First-principles data

| compound | space group | functional | result |
|---|---|---|---|
| triclinic TiFe2O5 | P-1 | r2SCAN+U, with HSE06's ε∞ | highest Γ-point phonon frequency including LO–TO splitting 802 cm^-1; largest principal refractive index 2.47 |
| GdB3O6 | P-1 | r2SCAN, with HSE06's ε∞ | highest Γ-point phonon frequency including LO–TO splitting 1578 cm^-1 |
| rhombohedral Mn2MgCaO4 | R-3m | r2SCAN, with HSE06's ε∞ | highest Γ-point phonon frequency including LO–TO splitting 615 cm^-1 |
| triclinic V2TaO6 | P1 | r2SCAN+U, with HSE06's ε∞ | highest Γ-point phonon frequency including LO–TO splitting 918 cm^-1; largest principal refractive index 2.33 |
| FeV3O8 | Amm2 | r2SCAN+U, with HSE06's ε∞ | highest Γ-point phonon frequency including LO–TO splitting 910 cm^-1; largest principal refractive index 2.61 |
| monoclinic MnCaSi2O6 | C2/c | r2SCAN+U, with HSE06's ε∞ | highest Γ-point phonon frequency including LO–TO splitting 1133 cm^-1; 1/ε∞ − 1/ε_0 0.225 |
| monoclinic Be4CuO5 | C2 | r2SCAN+U, with HSE06's ε∞ | highest Γ-point phonon frequency including LO–TO splitting 1012 cm^-1; Reststrahlen band width (Re ε < 0) within 770–1250 cm⁻¹ 173 cm^-1 |
| rhombohedral MoFeO3 | R-3 | r2SCAN+U, with HSE06's ε∞ | highest Γ-point phonon frequency including LO–TO splitting 652 cm^-1 |